DFT results

HSE06 predicts that interstitial Ti in amorphous Ga2O3 (mean over sites) (remark: this method missed its lab check; a learned potential made the glass; only 1 of 6 sites gave a value) has a 0 → +1 charge transition level above the valence band top, atoms fixed in the relaxed structure of charge state 0 of 3.39 eV and an E_CBM − ε_vert(0→+1) of 0.31 eV.

HSE06 gives O-site H (H_{O}) in amorphous aluminum-hafnium-oxygen (25 at.% Al, 12.5 at.% Hf and 62.5 at.% O) (averaged over sites) (remark: this method missed its lab check; a learned potential made the glass; only 3 of 6 sites gave a value) a 0 → +1 charge transition level above the valence band top, atoms fixed in the relaxed structure of charge state 0 of 3.33 eV and an E_CBM − ε_vert(0→+1) of 2.42 eV.

HSE06 predicts that interstitial Ag in amorphous ZrO2 (mean over sites) (remark: this method missed its lab check; a learned potential made the glass) has a 0 → -1 charge transition level above the valence band top, atoms fixed in the relaxed structure of charge state 0 of 4.80 eV, an E_CBM − ε_vert(0→-1) of 0.38 eV, a -1 → 0 charge transition level above the valence band top, atoms fixed in the relaxed structure of charge state -1 of 2.94 eV and an E_CBM − ε_vert(-1→0) of 2.24 eV.

HSE06 predicts that Al-site Ni (Ni_{Al}) in amorphous aluminum-nitrogen (50 at.% Al and 50 at.% N) (averaged over sites) (remark: this method missed its lab check in oxides; a learned potential made the glass; only 3 of 6 sites gave a value) has a -1 → 0 charge transition level above the valence band top, atoms fixed in the relaxed structure of charge state -1 of 0.42 eV and an E_CBM − ε_vert(-1→0) of 3.16 eV.

HSE06 gives N at an interstitial site (Nᵢ) in amorphous tellurium-oxygen (33.3 at.% Te and 66.7 at.% O) (averaged over sites) (remark: this method missed its lab check; a learned potential made the glass) a -1 → 0 charge transition level above the valence band top, atoms fixed in the relaxed structure of charge state -1 of 0.28 eV, an E_CBM − ε_vert(-1→0) of 3.63 eV, a -2 → -3 charge transition level above the valence band top, atoms fixed in the relaxed structure of charge state -2 of 2.75 eV and an E_CBM − ε_vert(-2→-3) of 1.17 eV.

HSE06 predicts that Mg-site Cr (Cr_{Mg}) in amorphous calcium-magnesium-silicon-oxygen (10 at.% Ca, 10 at.% Mg, 20 at.% Si and 60 at.% O) (averaged over sites) (remark: this method missed its lab check; a learned potential made the glass; HSE06 spreads holes too much in silica; only 3 of 6 sites gave a value) has a +3 → +2 charge transition level above the valence band top, atoms fixed in the relaxed structure of charge state +3 of 1.27 eV and an E_CBM − ε_vert(+3→+2) of 4.57 eV.

HSE06 predicts that Nb-site Ru (Ru_{Nb}) in amorphous niobium-oxygen (28.6 at.% Nb and 71.4 at.% O) (averaged over sites) (remark: this method missed its lab check; a learned potential made the glass; only 3 of 6 sites gave a value) has a -2 → -3 charge transition level above the valence band top, atoms fixed in the relaxed structure of charge state -2 of 4.39 eV and an E_CBM − ε_vert(-2→-3) of -0.06 eV.

HSE06 gives interstitial F in amorphous Al2SiO5 (mean over sites) (remark: this method missed its lab check; a learned potential made the glass; HSE06 spreads holes too much in silica; only 2 of 6 sites gave a value) a 0 → -1 charge transition level above the valence band top, atoms fixed in the relaxed structure of charge state 0 of 3.56 eV and an E_CBM − ε_vert(0→-1) of 2.07 eV.

HSE06 predicts that H at an interstitial site (Hᵢ) in amorphous zirconium-silicon-oxygen (16.7 at.% Zr, 16.7 at.% Si and 66.7 at.% O) (averaged over sites) (remark: this method missed its lab check; a learned potential made the glass; only 1 of 6 sites gave a value) has a +1 → 0 charge transition level above the valence band top, atoms fixed in the relaxed structure of charge state +1 of 5.60 eV and an E_CBM − ε_vert(+1→0) of 0.03 eV.

HSE06 predicts that C at an interstitial site (Cᵢ) in amorphous zirconium-aluminum-oxygen (18.2 at.% Zr, 18.2 at.% Al and 63.6 at.% O) (averaged over sites) (remark: this method missed its lab check; a learned potential made the glass) has a -2 → -1 charge transition level above the valence band top, atoms fixed in the relaxed structure of charge state -2 of 2.09 eV, an E_CBM − ε_vert(-2→-1) of 3.18 eV, a -3 → -2 charge transition level above the valence band top, atoms fixed in the relaxed structure of charge state -3 of 2.19 eV, an E_CBM − ε_vert(-3→-2) of 3.08 eV, a -3 → -4 charge transition level above the valence band top, atoms fixed in the relaxed structure of charge state -3 of 4.61 eV and an E_CBM − ε_vert(-3→-4) of 0.63 eV.

HSE06 predicts that Si-site Re (Re_{Si}) in amorphous silicon-nitrogen-oxygen (40 at.% Si, 40 at.% N and 20 at.% O) (averaged over sites) (remark: this method missed its lab check in oxides; a learned potential made the glass; only 3 of 6 sites gave a value) has a +2 → +1 charge transition level above the valence band top, atoms fixed in the relaxed structure of charge state +2 of 1.09 eV and an E_CBM − ε_vert(+2→+1) of 3.73 eV.

HSE06 predicts that Ti-site W (W_{Ti}) in amorphous strontium-titanium-oxygen (20 at.% Sr, 20 at.% Ti and 60 at.% O) (averaged over sites) (remark: this method missed its lab check; a learned potential made the glass) has a -1 → 0 charge transition level above the valence band top, atoms fixed in the relaxed structure of charge state -1 of 3.16 eV and an E_CBM − ε_vert(-1→0) of 1.69 eV.

HSE06 predicts that interstitial Pt in amorphous Al2O3 (mean over sites) (remark: this method missed its lab check; a learned potential made the glass) has a +3 → +2 charge transition level above the valence band top, atoms fixed in the relaxed structure of charge state +3 of 2.03 eV, an E_CBM − ε_vert(+3→+2) of 3.43 eV, a +2 → +1 charge transition level above the valence band top, atoms fixed in the relaxed structure of charge state +2 of 4.57 eV, an E_CBM − ε_vert(+2→+1) of 0.89 eV, a +1 → +2 charge transition level above the valence band top, atoms fixed in the relaxed structure of charge state +1 of 0.11 eV and an E_CBM − ε_vert(+1→+2) of 5.35 eV.

HSE06 gives Ag at an interstitial site (Agᵢ) in amorphous yttrium-oxygen (40 at.% Y and 60 at.% O) (averaged over sites) (remark: this method missed its lab check; a learned potential made the glass; often inside a band) a +2 → +3 charge transition level above the valence band top, atoms fixed in the relaxed structure of charge state +2 of -0.30 eV, an E_CBM − ε_vert(+2→+3) of 5.47 eV, a +1 → +2 charge transition level above the valence band top, atoms fixed in the relaxed structure of charge state +1 of -0.11 eV and an E_CBM − ε_vert(+1→+2) of 5.26 eV.

HSE06 gives Zr on Hf's site in amorphous HfSiO4 (mean over sites) (remark: this method missed its lab check; a learned potential made the glass) a +1 → 0 charge transition level above the valence band top, atoms fixed in the relaxed structure of charge state +1 of 2.38 eV, an E_CBM − ε_vert(+1→0) of 3.57 eV, a -1 → 0 charge transition level above the valence band top, atoms fixed in the relaxed structure of charge state -1 of 4.07 eV and an E_CBM − ε_vert(-1→0) of 1.88 eV.

HSE06 gives Si-site Pb (Pb_{Si}) in amorphous Si₃N₄ (averaged over sites) (remark: this method missed its lab check in oxides; a learned potential made the glass; only 3 of 6 sites gave a value) a 0 → -1 charge transition level above the valence band top, atoms fixed in the relaxed structure of charge state 0 of 3.03 eV, an E_CBM − ε_vert(0→-1) of 1.32 eV, a -1 → 0 charge transition level above the valence band top, atoms fixed in the relaxed structure of charge state -1 of 0.78 eV, an E_CBM − ε_vert(-1→0) of 3.57 eV, a -2 → -1 charge transition level above the valence band top, atoms fixed in the relaxed structure of charge state -2 of 1.16 eV and an E_CBM − ε_vert(-2→-1) of 3.19 eV.